Calculated properties

HSE predicts that ThAg2P2 (space group P-3m1) has a calculated band-gap energy of 1.40 eV.